With DD-PBE0 on HSE06 geometries, we obtain for the Al_B-Al_B complex in hexagonal boron nitride (at the measured lattice, charge +1, spin 1/2, about C2 symmetry, nucleus: B with 3 N at 1.43 to 1.47 Å, 3.89 Å from the atom with the most spin, mean of 2 alike) an isotropic hyperfine parameter a for ¹¹B of 2.14 MHz, a b(¹¹B) (A∥ = a + 2b) of 1.40 MHz, a CQ(¹¹B) of 3.72 MHz and a spin-up minus spin-down electron count in the atom's Voronoi cell of 0.005 electrons.